First-principles data

Bi3ScS6 (space group R-3), electrons
functional: r²SCAN + SOC
remark: The undoped crystal's own electrons and holes change the coefficient by 10 μV/K or more up to 10¹⁸ per cm³ at 900 K, and the second set's often at heavier doping and lower temperature too. Those values hang on the gap, and on giving electrons and holes the same relaxation time. r2SCAN usually makes a gap too narrow. HSE06 gives these bands a gap of 1.78 eV
Seebeck coefficient (1e+18 cm⁻³ doping, 600 K): -670 μV/K
Seebeck coefficient (1e+19 cm⁻³ doping, 600 K): -471 μV/K
Seebeck coefficient (1e+20 cm⁻³ doping, 600 K): -273 μV/K
Seebeck coefficient (1e+21 cm⁻³ doping, 600 K): -76 μV/K

trigonal Sr3TeS2 (space group P-3m1), electrons
functional: r²SCAN + SOC
Seebeck coefficient (1e+18 cm⁻³ doping, 600 K): -584 μV/K
Seebeck coefficient (1e+19 cm⁻³ doping, 600 K): -387 μV/K
Seebeck coefficient (1e+20 cm⁻³ doping, 600 K): -198 μV/K
Seebeck coefficient (1e+21 cm⁻³ doping, 600 K): -59 μV/K

tetragonal AgInGeTe4 (space group I-4), electrons
functional: r²SCAN + SOC
remark: The undoped crystal's own electrons and holes change the coefficient by 10 μV/K or more up to 10¹⁹ per cm³ at 900 K, and the second set's often at heavier doping and lower temperature too. Those values hang on the gap, and on giving electrons and holes the same relaxation time. r2SCAN usually makes a gap too narrow. HSE06 gives these bands a gap of 1.10 eV
Seebeck coefficient (1e+18 cm⁻³ doping, 600 K): -577 μV/K
Seebeck coefficient (1e+19 cm⁻³ doping, 600 K): -385 μV/K
Seebeck coefficient (1e+20 cm⁻³ doping, 600 K): -213 μV/K
Seebeck coefficient (1e+21 cm⁻³ doping, 600 K): -88 μV/K

LaHfTaO6 (space group P-31c), electrons
functional: r²SCAN + SOC
Seebeck coefficient (1e+18 cm⁻³ doping, 600 K): -810 μV/K
Seebeck coefficient (1e+19 cm⁻³ doping, 600 K): -611 μV/K
Seebeck coefficient (1e+20 cm⁻³ doping, 600 K): -413 μV/K
Seebeck coefficient (1e+21 cm⁻³ doping, 600 K): -217 μV/K

MgHfN2 (space group Pnma), holes
functional: HSE06 + SOC
Seebeck coefficient (1e+18 cm⁻³ doping, 600 K): 522 μV/K
Seebeck coefficient (1e+19 cm⁻³ doping, 600 K): 326 μV/K
Seebeck coefficient (1e+20 cm⁻³ doping, 600 K): 147 μV/K
Seebeck coefficient (1e+21 cm⁻³ doping, 600 K): 49 μV/K

tetragonal Tl2HgSnTe4 (space group I-42m), holes
functional: HSE06 + SOC
Seebeck coefficient (1e+18 cm⁻³ doping, 600 K): 109 μV/K
Seebeck coefficient (1e+19 cm⁻³ doping, 600 K): 281 μV/K
Seebeck coefficient (1e+20 cm⁻³ doping, 600 K): 118 μV/K
Seebeck coefficient (1e+21 cm⁻³ doping, 600 K): 57 μV/K

rhombohedral Te2Se (space group R3m), electrons
functional: r²SCAN + SOC
remark: The undoped crystal's own electrons and holes change the coefficient by 10 μV/K or more up to 10¹⁹ per cm³ at 600 K and up to 10²⁰ at 900 K, and the second set's often at heavier doping and lower temperature too. Those values hang on the gap, and on giving electrons and holes the same relaxation time. r2SCAN usually makes a gap too narrow. HSE06 gives these bands a gap of 0.41 eV
Seebeck coefficient (1e+18 cm⁻³ doping, 600 K): -109 μV/K
Seebeck coefficient (1e+19 cm⁻³ doping, 600 K): -269 μV/K
Seebeck coefficient (1e+20 cm⁻³ doping, 600 K): -173 μV/K
Seebeck coefficient (1e+21 cm⁻³ doping, 600 K): -51 μV/K

rock-salt LuBi (space group Fm-3m), electrons
functional: r²SCAN + SOC
remark: The undoped crystal's own electrons and holes change the coefficient by 10 μV/K or more up to 10²¹ per cm³ at 300 K, up to 10²¹ at 600 K and up to 10²¹ at 900 K, and the second set's often at heavier doping and lower temperature too. Those values hang on the overlap, and on giving electrons and holes the same relaxation time. r2SCAN can close a real gap. HSE06 gives these bands no gap
Seebeck coefficient (1e+18 cm⁻³ doping, 600 K): -12 μV/K
Seebeck coefficient (1e+19 cm⁻³ doping, 600 K): -13 μV/K
Seebeck coefficient (1e+20 cm⁻³ doping, 600 K): -13 μV/K
Seebeck coefficient (1e+21 cm⁻³ doping, 600 K): -17 μV/K

orthorhombic InRhO3 (space group Pnma), holes
functional: r²SCAN + SOC
remark: The undoped crystal's own electrons and holes change the coefficient by 10 μV/K or more up to 10¹⁹ per cm³ at 900 K, and the second set's often at heavier doping and lower temperature too. Those values, of which some even have their sign reversed, hang on the gap, and on giving electrons and holes the same relaxation time. r2SCAN usually makes a gap too narrow. HSE06 gives these bands a gap of 2.17 eV
Seebeck coefficient (1e+18 cm⁻³ doping, 600 K): 780 μV/K
Seebeck coefficient (1e+19 cm⁻³ doping, 600 K): 588 μV/K
Seebeck coefficient (1e+20 cm⁻³ doping, 600 K): 391 μV/K
Seebeck coefficient (1e+21 cm⁻³ doping, 600 K): 202 μV/K

orthorhombic CaTiO3, holes
functional: HSE06 + SOC
Seebeck coefficient (1e+18 cm⁻³ doping, 600 K): 854 μV/K
Seebeck coefficient (1e+19 cm⁻³ doping, 600 K): 656 μV/K
Seebeck coefficient (1e+20 cm⁻³ doping, 600 K): 458 μV/K
Seebeck coefficient (1e+21 cm⁻³ doping, 600 K): 270 μV/K

monoclinic Sr2GaGeP (space group P21/m), holes
functional: r²SCAN + SOC
remark: The undoped crystal's own electrons and holes change the coefficient by 10 μV/K or more up to 10¹⁸ per cm³ at 300 K, up to 10¹⁹ at 600 K and up to 10²⁰ at 900 K, and the second set's often at heavier doping and lower temperature too. Those values hang on the gap, and on giving electrons and holes the same relaxation time. r2SCAN usually makes a gap too narrow. HSE06 gives these bands a gap of 0.39 eV
Seebeck coefficient (1e+18 cm⁻³ doping, 600 K): 63 μV/K
Seebeck coefficient (1e+19 cm⁻³ doping, 600 K): 114 μV/K
Seebeck coefficient (1e+20 cm⁻³ doping, 600 K): 114 μV/K

MgPdTeO6 (space group P-31c), holes
functional: HSE06 + SOC
Seebeck coefficient (1e+18 cm⁻³ doping, 600 K): 828 μV/K
Seebeck coefficient (1e+19 cm⁻³ doping, 600 K): 630 μV/K
Seebeck coefficient (1e+20 cm⁻³ doping, 600 K): 431 μV/K
Seebeck coefficient (1e+21 cm⁻³ doping, 600 K): 231 μV/K

trigonal In2SeS (space group P3m1), holes
functional: r²SCAN + SOC
remark: The undoped crystal's own electrons and holes change the coefficient by 10 μV/K or more up to 10¹⁸ per cm³ at 900 K, and the second set's often at heavier doping and lower temperature too. Those values hang on the gap, and on giving electrons and holes the same relaxation time. r2SCAN usually makes a gap too narrow. HSE06 gives these bands a gap of 1.04 eV
Seebeck coefficient (1e+18 cm⁻³ doping, 600 K): 590 μV/K
Seebeck coefficient (1e+19 cm⁻³ doping, 600 K): 394 μV/K
Seebeck coefficient (1e+20 cm⁻³ doping, 600 K): 205 μV/K
Seebeck coefficient (1e+21 cm⁻³ doping, 600 K): 65 μV/K

scheelite-type AgIO4, holes
functional: r²SCAN + SOC
remark: The undoped crystal's own electrons and holes change the coefficient by 10 μV/K or more up to 10¹⁸ per cm³ at 300 K, up to 10²⁰ at 600 K and up to 10²¹ at 900 K, and the second set's often at heavier doping and lower temperature too. Those values, of which some even have their sign reversed, hang on the gap, and on giving electrons and holes the same relaxation time. r2SCAN usually makes a gap too narrow. HSE06 gives these bands a gap of 1.62 eV; The holes are so heavy that they may hop rather than move in bands, which the calculation assumes
Seebeck coefficient (1e+18 cm⁻³ doping, 600 K): -294 μV/K
Seebeck coefficient (1e+19 cm⁻³ doping, 600 K): -181 μV/K
Seebeck coefficient (1e+20 cm⁻³ doping, 600 K): 372 μV/K
Seebeck coefficient (1e+21 cm⁻³ doping, 600 K): 220 μV/K

Sr4SbAsO (space group I4mm), holes
functional: r²SCAN + SOC
Seebeck coefficient (1e+18 cm⁻³ doping, 600 K): 568 μV/K
Seebeck coefficient (1e+19 cm⁻³ doping, 600 K): 371 μV/K
Seebeck coefficient (1e+20 cm⁻³ doping, 600 K): 186 μV/K
Seebeck coefficient (1e+21 cm⁻³ doping, 600 K): 63 μV/K

monoclinic Na2SrMg(PO4)2 (space group C2/c), electrons
functional: r²SCAN + SOC
Seebeck coefficient (1e+18 cm⁻³ doping, 600 K): -487 μV/K
Seebeck coefficient (1e+19 cm⁻³ doping, 600 K): -292 μV/K
Seebeck coefficient (1e+20 cm⁻³ doping, 600 K): -121 μV/K

Ba2TiSe3S (space group Immm), holes
functional: HSE06 + SOC
Seebeck coefficient (1e+18 cm⁻³ doping, 600 K): -67 μV/K
Seebeck coefficient (1e+19 cm⁻³ doping, 600 K): 362 μV/K
Seebeck coefficient (1e+20 cm⁻³ doping, 600 K): 252 μV/K
Seebeck coefficient (1e+21 cm⁻³ doping, 600 K): 105 μV/K

triclinic C2H9NO6P2 (space group P-1), holes
functional: r²SCAN + SOC
Seebeck coefficient (1e+18 cm⁻³ doping, 600 K): 742 μV/K
Seebeck coefficient (1e+19 cm⁻³ doping, 600 K): 544 μV/K
Seebeck coefficient (1e+20 cm⁻³ doping, 600 K): 346 μV/K
Seebeck coefficient (1e+21 cm⁻³ doping, 600 K): 153 μV/K

orthorhombic CaBiO(CO3)F (space group Pcca), electrons
functional: r²SCAN + SOC
Seebeck coefficient (1e+18 cm⁻³ doping, 600 K): -570 μV/K
Seebeck coefficient (1e+19 cm⁻³ doping, 600 K): -372 μV/K
Seebeck coefficient (1e+20 cm⁻³ doping, 600 K): -184 μV/K
Seebeck coefficient (1e+21 cm⁻³ doping, 600 K): -51 μV/K

Ba3GeO5 (space group P-43m), electrons
functional: HSE06 + SOC
Seebeck coefficient (1e+18 cm⁻³ doping, 600 K): -468 μV/K
Seebeck coefficient (1e+19 cm⁻³ doping, 600 K): -274 μV/K
Seebeck coefficient (1e+20 cm⁻³ doping, 600 K): -106 μV/K

monoclinic Cu2SiS3 (space group Cc), electrons
functional: HSE06 + SOC
Seebeck coefficient (1e+18 cm⁻³ doping, 600 K): -657 μV/K
Seebeck coefficient (1e+19 cm⁻³ doping, 600 K): -459 μV/K
Seebeck coefficient (1e+20 cm⁻³ doping, 600 K): -266 μV/K
Seebeck coefficient (1e+21 cm⁻³ doping, 600 K): -93 μV/K

tetragonal Ca4Se3S (space group P4/mmm), electrons
functional: r²SCAN + SOC
Seebeck coefficient (1e+18 cm⁻³ doping, 600 K): -587 μV/K
Seebeck coefficient (1e+19 cm⁻³ doping, 600 K): -389 μV/K
Seebeck coefficient (1e+20 cm⁻³ doping, 600 K): -200 μV/K
Seebeck coefficient (1e+21 cm⁻³ doping, 600 K): -64 μV/K

rhombohedral SrZrN2 (space group R-3m), holes
functional: HSE06 + SOC
Seebeck coefficient (1e+18 cm⁻³ doping, 600 K): 575 μV/K
Seebeck coefficient (1e+19 cm⁻³ doping, 600 K): 379 μV/K
Seebeck coefficient (1e+20 cm⁻³ doping, 600 K): 197 μV/K
Seebeck coefficient (1e+21 cm⁻³ doping, 600 K): 95 μV/K

tetragonal BaAgSF (space group P4/nmm), electrons
functional: r²SCAN + SOC
Seebeck coefficient (1e+18 cm⁻³ doping, 600 K): -476 μV/K
Seebeck coefficient (1e+19 cm⁻³ doping, 600 K): -282 μV/K
Seebeck coefficient (1e+20 cm⁻³ doping, 600 K): -114 μV/K